Computed values

[r²SCAN+rVV10] adsorbed Cr monomer on ML 1T-PtSe2 (remark: may depend on the cell and k-mesh): adatom–Se bond length (shortest) at the most stable site = 2.54 Å, vertical distance above the outermost atom of the clean surface, at the minimum-energy site = 1.43 Å, net Bader charge at the lowest-energy adsorption site = 0.83 e, size of the adatom's Hirshfeld spin moment at its lowest-energy binding site = 4.36 Bohr magnetons